DFT results

According to r2SCAN+rVV10, (H₃O)Sr(HSO₄)(SO₄) (P-1) has a volumetric mass density of 2.88 g cm⁻³, a formation energy with respect to competing phases of 25 meV per atom and an E_coh of 4.36 eV per atom.
According to r2SCAN, Ta3As2Te2 (R-3m) has a volumetric mass density of 10.25 g cm⁻³, a formation energy with respect to competing phases of 33 meV per atom, an E_coh of 5.39 eV per atom and a total density of states (TDOS) at EF of 0.42 per eV per atom.
According to r2SCAN+rVV10, BaCrSi2O6 (I4/mmm) has a volumetric mass density of 4.06 g cm⁻³, a formation energy with respect to competing phases of 12 meV per atom and an E_coh of 6.24 eV per atom.
At the r2SCAN level, Li₂Au₃Tl₂ (P6/mmm) shows a volumetric mass density of 11.29 g cm⁻³, an E_coh of 2.72 eV per atom and a total density of states (TDOS) at EF of 0.45 per eV per atom.